{"formula": "S3 Sb1 Sc1", "sg": "P21/m", "case": "(001) surface plane", "xc": "DFT (r2SCAN)", "surface energy [J m⁻²]": 0.03}